Crystal & Case & Functional & Remark & RMS field spread σ$_{B}$ of the whole In, Ga and H EPR hyperfine pattern about its center of gravity [mT] & Overall ESR hyperfine broadening from In, Ga and H nuclei (standard deviation σ, single dominant nucleus excluded) [mT] & Participation ratio (PR) of the spin density as a fraction of a roughly 170-atom cell \\
\hline
amorphous InGaZnO$_{4}$ (a-InGaZnO$_{4}$) & O vacancy holding two H (charge +1; as two H on metals; the missing O was bonded to 2 In, 1 Ga and 1 Zn; nearest metals In at 2.1 Å, Zn at 2.2 Å, Ga at 2.3 Å, In at 2.7 Å and Zn at 3.1 Å) & LAK on r²SCAN geometries & not checked against measurements; a learned potential made the glass; the structure isn't a minimum in HSE06; this form is never the stable one in HSE06 & 22.0 & 15.9 & 0.039 \\